Calculated properties

formula & symmetry & system & functional & remark & result \\
\hline
B1 MgO & - & hafnium-on-magnesium substitution (HfMg), spin magnetic moments of 1 and 2 μB in charge states +1 and 0, respectively & HSE06 & from an extrapolated curve; such values missed their lab check & Franck–Condon shift d$_{FC}$ in charge state 0, from the geometry of charge state +1 1.25 eV; Huang–Rhys factor on the q = 0 potential energy surface, starting from the q = +1 structure 18 \\
hexagonal La$_{2}$O$_{3}$ & - & nitrogen-on-oxygen substitution (NO), total magnetic moment 0 μB for q = +1 and 1 μB for q = 0, metastable configuration at q = +1 & DD-r2SCAN & one charge is never the lowest (negative U); a lower electronic state was found; such values missed their lab check & Franck–Condon shift d$_{FC}$ in charge state +1, from the geometry of charge state 0 2.37 eV; Franck–Condon shift d$_{FC}$ in charge state 0, from the geometry of charge state +1 4.01 eV \\
c-Si & - & carbon-antimony pair (CSi–SbSi), spin magnetic moments of 0 and 1 μB in charge states +1 and 0, respectively & DD-r2SCAN & the pair isn't bound at some charges; from an extrapolated curve; such values missed their lab check & Franck–Condon shift d$_{FC}$ in charge state 0, from the geometry of charge state +1 0.22 eV; Huang–Rhys factor on the q = 0 potential energy surface, starting from the q = +1 structure 11 \\
wurtzite AlN & - & hafnium-vacancy pair (HfAl–VN), spin magnetic moments of 1 and 2 μB in charge states +1 and 0, respectively & r2SCAN & such values missed their lab check & Franck–Condon shift d$_{FC}$ in charge state +1, from the geometry of charge state 0 0.72 eV; Huang–Rhys factor on the q = +1 potential energy surface, starting from the q = 0 structure 13; energy of the effective phonon mode at charge +1, 1D configuration coordinate for the +1/0 transition 44 meV; Franck–Condon shift d$_{FC}$ in charge state 0, from the geometry of charge state +1 0.72 eV; Huang–Rhys factor on the q = 0 potential energy surface, starting from the q = +1 structure 13; energy of the effective phonon mode at charge 0, 1D configuration coordinate for the +1/0 transition 45 meV \\
tetragonal SrTiO$_{3}$ & I4/mcm & silver-on-titanium substitution (AgTi), spin magnetic moments of 1 and 2 μB in charge states 0 and -1, respectively & r2SCAN & one charge is never the lowest (negative U); depends on the cell's size; may include a distortion of the host itself; such values missed their lab check & Franck–Condon shift d$_{FC}$ in charge state 0, from the geometry of charge state -1 0.79 eV; Huang–Rhys factor on the q = 0 potential energy surface, starting from the q = -1 structure 17; energy of the effective phonon mode at charge 0, 1D configuration coordinate for the 0/-1 transition 35 meV; Franck–Condon shift d$_{FC}$ in charge state -1, from the geometry of charge state 0 0.95 eV; Huang–Rhys factor on the q = -1 potential energy surface, starting from the q = 0 structure 20; energy of the effective phonon mode at charge -1, 1D configuration coordinate for the 0/-1 transition 39 meV \\
theta-Al$_{2}$O$_{3}$ & - & fluorine-on-oxygen substitution (FO), on O bonded to 3 Al at 1.79 Å on average, magnetization 0 μB per cell at charge +1 and 1 μB per cell at charge 0, not the lowest-energy form at charge +1 & DD-r2SCAN & one charge is never the lowest (negative U); such values missed their lab check & Franck–Condon shift d$_{FC}$ in charge state +1, from the geometry of charge state 0 2.92 eV; Huang–Rhys factor on the q = +1 potential energy surface, starting from the q = 0 structure 59; energy of the effective phonon mode at charge +1, 1D configuration coordinate for the +1/0 transition 46 meV; energy of the effective phonon mode at charge 0, 1D configuration coordinate for the +1/0 transition 57 meV; emission FWHM at 0 K for hole capture in charge state 0 0.93 eV \\
monoclinic ZrO$_{2}$ & - & lanthanum-on-zirconium substitution (LaZr), spin magnetic moments of 2 and 1 μB in charge states +1 and 0, respectively & HISS & the same atoms are lower as another defect; from an extrapolated curve; such values missed their lab check & Franck–Condon shift d$_{FC}$ in charge state +1, from the geometry of charge state 0 1.29 eV; Huang–Rhys factor on the q = +1 potential energy surface, starting from the q = 0 structure 30 \\
m-HfO$_{2}$ & - & magnesium-hydrogen pair (Mg$_\text{Hf}$–H$_\text{i}$), spin magnetic moments of 0 and 1 μB in charge states +1 and 0, respectively & HSE06 & one charge is never the lowest (negative U); from an extrapolated curve; such values missed their lab check & Franck–Condon shift d$_{FC}$ in charge state +1, from the geometry of charge state 0 3.11 eV; Franck–Condon shift d$_{FC}$ in charge state 0, from the geometry of charge state +1 4.29 eV \\
β-Si$_{3}$N$_{4}$ & - & aluminum-oxygen pair (AlSi–ON), N site in a shell of 3 Si, mean radius 1.73 Å, charge states -1 and -2 with net moments of 1 μB and 0 μB respectively & HISS & one charge is never the lowest (negative U); the pair isn't bound at some charges; such values missed their lab check & Franck–Condon shift d$_{FC}$ in charge state -1, from the geometry of charge state -2 1.36 eV; Huang–Rhys factor on the q = -1 potential energy surface, starting from the q = -2 structure 27; energy of the effective phonon mode at charge -1, 1D configuration coordinate for the -1/-2 transition 45 meV; Franck–Condon shift d$_{FC}$ in charge state -2, from the geometry of charge state -1 1.41 eV; Huang–Rhys factor on the q = -2 potential energy surface, starting from the q = -1 structure 27; energy of the effective phonon mode at charge -2, 1D configuration coordinate for the -1/-2 transition 48 meV \\
Cu2O & Pn-3m & interstitial H, net spin 0 μB at charge +1 and 1 μB at charge 0, in a metastable form at charge 0 & r2SCAN & such values missed their lab check & Franck–Condon shift d$_{FC}$ in charge state +1, from the geometry of charge state 0 0.42 eV \\
bixbyite In2O3 & Ia-3 & N on O's site next to interstitial H, net spin 0 μB at charge +2 and 1 μB at charge +1, in a metastable form at charge +2 & DD-r2SCAN & one charge is never the lowest (negative U); a lower electronic state was found; from an extrapolated curve; such values missed their lab check & Franck–Condon shift d$_{FC}$ in charge state +1, from the geometry of charge state +2 3.90 eV \\
alpha-quartz SiO$_{2}$ & P3$_{2}$21 & magnesium-lithium pair (Mg$_\text{Si}$–Li$_\text{i}$), spin magnetic moments of 1 and 0 μB in charge states 0 and -1, respectively & DD-r2SCAN & such values missed their lab check & Franck–Condon shift d$_{FC}$ in charge state 0, from the geometry of charge state -1 1.53 eV; Huang–Rhys factor on the q = 0 potential energy surface, starting from the q = -1 structure 30; energy of the effective phonon mode at charge 0, 1D configuration coordinate for the 0/-1 transition 45 meV; Franck–Condon shift d$_{FC}$ in charge state -1, from the geometry of charge state 0 1.63 eV; Huang–Rhys factor on the q = -1 potential energy surface, starting from the q = 0 structure 28; energy of the effective phonon mode at charge -1, 1D configuration coordinate for the 0/-1 transition 52 meV \\